Simulation summary

Crystal; Space group; System; Functional; Result
Ti; Im-3m; -; optB86b-vdW; "density of states within about 0.2 eV of the Fermi level 2.202 states/eV per atom; mean Fermi velocity 3.065 10⁵ m/s"
GeNiSi; F-43m; (001) in-plane biaxial strain of +1%; PBEsol; "density 6.186 g/cm³; mean distance to the nearest neighbour 2.404 Å; shortest distance from Ge to its first shell of neighbours 2.404 Å; longest distance from Ge to its first shell of neighbours 2.404 Å; strain normal to the (001) plane -1.248 %"